Within rev-vdW-DF2, an adlayer of AlF on the Al-terminated (110) surface of D0₂₃-type ZrAl3 (in-plane cell area 1.47 nm²) (remark: lies above a mixture of thinner and denser layers in rev-vdW-DF2) is found to have a Bader net charge per adsorbed species (mean) at 8.2/nm² of -0.11 e.